Computed values

## Sn2Si7C in R3m
r2SCAN+SOC results
DOS near EF (about ±0.2 eV): 0.091 states/eV per atom

## AgCuSn4 in P4/mmm
WC results
DOS near EF (about ±0.2 eV): 0.466 states/eV per atom

## LaAgAl6 in P4/mmm, on the lattice of SrAgAl6
AM05 results
DOS near EF (about ±0.2 eV): 0.336 states/eV per atom

## MgSnZn2Te4 in C2/m, on the lattice of CdSnZn2Te4
PBEsol results
DOS near EF (about ±0.2 eV): 0.155 states/eV per atom

## TiHfNbC3 in Imm2
r2SCAN+SOC results
DOS near EF (about ±0.2 eV): 0.261 states/eV per atom

## Sc2P in P4/nmm, on the lattice of Sc2As
BEEF-vdW results
DOS near EF (about ±0.2 eV): 0.840 states/eV per atom

## CaAl2Si2 in P6_3/mmc
HSE06 results
DOS near EF (about ±0.2 eV): 0.120 states/eV per atom

## SrPd2Pt2Ag in Imm2
r²SCAN results
DOS near EF (about ±0.2 eV): 0.555 states/eV per atom

## CrFeCoSi in F-43m
r2SCAN-L results
remark: doubtful
DOS near EF (about ±0.2 eV): 0.634 states/eV per atom
mean magnitude of the group velocity on the Fermi surface: 1.954 10⁵ m/s
spin polarization P close to the Fermi level: 65.54 %
max. atomic spin moment ms: 2.498 μ_B

## Ba2SrNa in Cmmm, on the lattice of Ba2SrCa
LDA results
DOS near EF (about ±0.2 eV): 1.274 states/eV per atom

## MoRu3Cu2 in P4/mmm
LAK results
DOS near EF (about ±0.2 eV): 1.341 states/eV per atom

## TiIr4Pt in F-43m
r²SCAN results
DOS near EF (about ±0.2 eV): 1.230 states/eV per atom

## MoZn3 in Pmm2
HSE06 results
DOS near EF (about ±0.2 eV): 0.252 states/eV per atom
mean magnitude of the group velocity on the Fermi surface: 4.757 10⁵ m/s

## SrZnAgSn2 in I-4m2
HSE06 results
DOS near EF (about ±0.2 eV): 0.195 states/eV per atom

## V5Ni in Cmmm, at 6 GPa
PBEsol results
DOS near EF (about ±0.2 eV): 1.168 states/eV per atom

## ZrTa3Ga2 in Fmm2
PBEsol results
DOS near EF (about ±0.2 eV): 0.492 states/eV per atom
isotropic shear modulus μ (Hill approximation): 113.3 GPa
Young's modulus (Voigt–Reuss–Hill average): 280.8 GPa
Drude plasma energy ħω_p averaged over directions: 3.484 eV
directionally averaged resistivity–mean free path product: 16.82 10⁻¹⁶ Ω m²
ν (Hill average): 0.239